Computed values

## low-density a-InGaZnO4 (ρ = 5.24 g/cm³), Ga atom (bonded to 4 O; 2.71 Å from the defect) at interstitial H (charge -1; as a hydroxyl; nearest metals Ga at 2.5 Å, Ga at 2.7 Å, In at 2.7 Å, Ga at 3.3 Å and Zn at 3.3 Å)
r2SCAN results
remark: such values missed their lab check; a learned potential made the glass; metals trap two of the electrons, and in HSE06 such forms are almost never as stable as charge +1; includes a lasting rearrangement of the glass
quadrupole coupling C_Q of ⁷¹Ga: 7.0 MHz
field-gradient asymmetry η: 0.85